PBEsol gives ordered Pt<sub>2</sub>Ge<sub>0.25</sub>Si<sub>0.75</sub> in P2/m a lowest Γ-point phonon frequency excluding acoustic modes (imaginary reported as negative) of 43.46 1/cm.

PBEsol predicts that NbVO<sub>5</sub> in Cm (+1.6% equibiaxial strain in (001), other strain components zero) has an orientationally averaged effective hole mass (harmonic average) of 2.148 m0, an E<sub>strain</sub> of 7.592 meV/atom and a mean in-plane stress (negative in compression) of 6.110 GPa.

PBEsol predicts that PtCo<sub>3</sub>Si<sub>4</sub> in Amm2 ((010) in-plane biaxial strain of +1%) has a DOS within ~0.2 eV of E<sub>F</sub> of 0.598 states/eV per atom, a spin polarization P close to the Fermi level of -21.36 %, a largest local magnetic moment (spin contribution) of 0.419 μ_B, an E<sub>strain</sub> of 1.778 meV/atom and a mean in-plane stress (negative in compression) of 2.683 GPa.

PBE gives cubic strontium zirconium oxide in Pm-3m (external pressure of 1.5 GPa) a calculated minimum direct energy gap of 3.659 eV.